Computed values

With r²SCAN, we obtain for an O atom (bonded to 2 In and 1 Ga at 1.92 to 2.04 Å) in amorphous InGaZnO_x (In/Ga/Zn molar ratio 2/3/1) (no defects, quench #8) (remark: such values missed their lab check; a learned potential made the glass) a ¹⁷O quadrupolar coupling constant C_Q of 5.07 MHz and an electric field gradient asymmetry parameter of 0.42.
Calculations on an O atom (bonded to 2 In and 2 Ga; to 1 In and 2 Ga without the defect; 3.11 Å from the defect) at interstitial H (charge -1; as H on metal; nearest metals Ga at 1.8 Å, In at 1.9 Å, Ga at 2.8 Å, Ga at 3.0 Å and Zn at 3.2 Å) in amorphous In-Ga-Zn oxide (In:Ga:Zn = 1:4:1) with HSE06 on r²SCAN geometries (remark: such values missed their lab check; a learned potential made the glass; usually not the lowest form at this charge) yield a ¹⁷O quadrupolar coupling constant C_Q of 3.25 MHz.
With LAK on r²SCAN geometries, we obtain for an O atom (bonded to 3 Ga; 3.18 Å from the defect) at an O vacancy (charge +2; the missing O was bonded to 3 Ga; nearest metals Ga at 2.1 Å, Ga at 2.5 Å, Ga at 2.8 Å, Ga at 3.1 Å and Ga at 3.2 Å) in a-In-Ga-O (cation ratio In:Ga = 1:5) (remark: such values missed their lab check; a learned potential made the glass) a ¹⁷O quadrupolar coupling constant C_Q of 5.00 MHz.
Calculations on an O atom (bonded to 3 In and 1 Ga at 1.97 to 2.22 Å) in a-In-Ga-O (cation ratio In:Ga = 2:1) (no defects, quench #3) with HSE06 on r²SCAN geometries (remark: such values missed their lab check; a learned potential made the glass) yield a ¹⁷O quadrupolar coupling constant C_Q of 1.60 MHz.
Calculations on an O atom (bonded to 2 Ga and 1 Zn at 1.84 to 1.94 Å) (the 2nd highest in coupling of 3 such) in amorphous Ga-Zn oxide (Ga:Zn = 2:1) (defect-free, quenched sample 5) with HSE06 on r²SCAN geometries (remark: such values missed their lab check; a learned potential made the glass) yield a ¹⁷O quadrupolar coupling constant C_Q of 4.89 MHz.
With r²SCAN, we obtain for an O atom (bonded to 1 Ga and 3 Zn; 2.83 Å from the defect) at an O vacancy holding two H (charge +2; as one H on metal and a hydroxyl; the missing O was bonded to 2 Ga and 1 Zn; nearest metals Ga at 1.5 Å, Zn at 2.4 Å, Ga at 2.5 Å, Zn at 3.1 Å and Zn at 3.3 Å) in a-Ga-Zn-O (cation ratio Ga:Zn = 1:1) (remark: such values missed their lab check; a learned potential made the glass; the sign means little, as η is near 1) a ¹⁷O quadrupolar coupling constant C_Q of -2.16 MHz and an electric field gradient asymmetry parameter of 0.91.
Calculations on an O atom (bonded to 2 In and 2 Ga at 1.83 to 2.50 Å) in amorphous InGaZnO_x (In/Ga/Zn molar ratio 1/2/1) (no defects, quench #7) with HSE06 on r²SCAN geometries (remark: such values missed their lab check; a learned potential made the glass) yield a ¹⁷O quadrupolar coupling constant C_Q of -3.46 MHz.
Calculations on an O atom (bonded to 2 In and 2 Zn; 3.52 Å from the defect) at two interstitial H from a split H2 (charge 0; as one H on metal and a hydroxyl; the metals nearest to either H are Zn at 1.6 Å, Zn at 2.5 Å, In at 2.6 Å, In at 2.6 Å and In at 2.8 Å) in amorphous In-Ga-Zn oxide (In:Ga:Zn = 1:1:2) with HSE06 on r²SCAN geometries (remark: such values missed their lab check; a learned potential made the glass) yield a ¹⁷O quadrupolar coupling constant C_Q of 2.27 MHz.
With LAK on r²SCAN geometries, we obtain for an O atom (bonded to 4 In; 3.63 Å from the defect) at an O vacancy holding two H (charge +2; as one H on metal and a hydroxyl; the missing O was bonded to 3 In; nearest metals In at 2.0 Å, In at 2.3 Å, In at 2.7 Å, Zn at 2.8 Å and In at 3.5 Å) in a-In-Zn-O (cation ratio In:Zn = 5:1) (remark: such values missed their lab check; a learned potential made the glass) a ¹⁷O quadrupolar coupling constant C_Q of 2.42 MHz.
Calculations on an O atom (bonded to 1 In, 1 Ga and 2 Zn; 3.69 Å from the defect) at an O vacancy (charge 0; the missing O was bonded to 3 Ga; nearest metals Ga at 1.6 Å, Ga at 2.5 Å, Zn at 2.6 Å, Ga at 2.6 Å and Ga at 3.3 Å) in amorphous In-Ga-Zn oxide (In:Ga:Zn = 1:3:2) with LAK on r²SCAN geometries (remark: such values missed their lab check; a learned potential made the glass) yield a ¹⁷O quadrupolar coupling constant C_Q of 3.53 MHz.
Calculations on an O atom (bonded to 1 In and 2 Ga at 1.85 to 2.08 Å) in a-In-Ga-O (cation ratio In:Ga = 1:2) (no defects, quench #5) with r²SCAN (remark: such values missed their lab check; a learned potential made the glass) yield a ¹⁷O quadrupolar coupling constant C_Q of 4.94 MHz and an electric field gradient asymmetry parameter of 0.40.
Calculations on an O atom (bonded to 4 Zn; 3.48 Å from the defect) at interstitial H (charge -1; as a hydroxyl; nearest metals Zn at 2.5 Å, Zn at 2.5 Å, Zn at 2.6 Å, Zn at 2.6 Å and Zn at 2.9 Å) in amorphous Ga-Zn oxide (Ga:Zn = 1:5) with r²SCAN (remark: such values missed their lab check; a learned potential made the glass; it may ionize in a larger cell; metals trap two of the electrons, and in HSE06 such forms are almost never as stable as charge +1; includes a lasting rearrangement of the glass) yield a ¹⁷O quadrupolar coupling constant C_Q of -3.21 MHz and an electric field gradient asymmetry parameter of 0.26.